Computed values

compound  symmetry  theory  result
trigonal TiZr2N3  P-3m1, no. 164  DFT (PBE)  mass per unit volume 6.671 g/cm³; mean nearest-neighbour distance 2.228 angstrom; lattice parameter a 3.179 angstrom; c-axis lattice parameter 7.748 angstrom; mean bond length between the Ti site and its 6 nearest neighbours 2.182 angstrom
trigonal Cs2RbPb3I9  P-3m1, no. 164  PET-OMAD-S (machine-learned potential)  atomic volume 48.9 Å^3/atom